Simulation summary

zircon-type hafnium orthosilicate, Si(Hf) (q = 0) defect, 36-atom simulation cell, with respect to the elemental phases; r²SCAN+D3(BJ) (remark: doubtful: it includes the strain energy of another functional's geometry); formation enthalpy 7.40 eV
MgZnSe2 (space group R-3m), neutral Mg vacancy, 28-atom cell, from the pure elements; GGA-PBE (remark: doubtful: it includes the strain energy of another functional's geometry); formation enthalpy 3.29 eV
NbWS3Se (space group P1), neutral S vacancy (site 6 of 6), 24-atom cell, from the pure elements; r²SCAN+D3(BJ); formation enthalpy 3.40 eV
Bi2O2Se (space group I4/mmm), neutral O vacancy, 25-atom cell, from the pure elements; PBEsol+D3 (remark: doubtful: it includes the strain energy of another functional's geometry); formation enthalpy 3.34 eV
C54 titanium disilicide, V(Ti) (q = 0) defect, Si-rich case, periodic cell with 36 atoms; MACE-MPA-0 (machine-learned potential); formation enthalpy 1.84 eV
Ge5N8Si (space group Pm, #6), V(N) (q = 0) defect (site 1 of 8), 28-atom simulation cell, with respect to the elemental phases; PET-OMat-S (machine-learned potential); formation enthalpy 2.94 eV
germanium-I, V(Ge) (q = 0) defect, 32-atom simulation cell, with respect to the elemental phases; GFN1-xTB (tight binding); formation enthalpy 1.07 eV; vs experimental value: Ge (Fd-3m): vacancy formation energy 192.9 kJ/mol
zinc-blende aluminium phosphide (space group F-43m, #216), V(P) (q = 0) defect, Al-rich case, periodic cell with 54 atoms; GGA-PBE (remark: doubtful); formation enthalpy 2.85 eV